DFT results

According to MACE-MPA-0 (machine-learned potential), PbCd2Te3 [Imm2] (remark: doubtful: the cell is unstable against strain in DFT) has a bulk modulus of 30 GPa.

According to r2SCAN, Al5C3N [P6_3mc] (+0.5% uniaxial strain along [11-20]) has a static dielectric constant ε0 of 14.

At the HSE06 level, Cu2Ga2S3Te [C2] shows a computed energy band gap of 1.8 eV.

According to HSE06, LaPd4Zn [Cmmm] (-1.5% biaxial strain in the (100) plane) has a frequency of the lowest Γ-point optical mode (negative values denote imaginary frequencies) of 54.99 1/cm.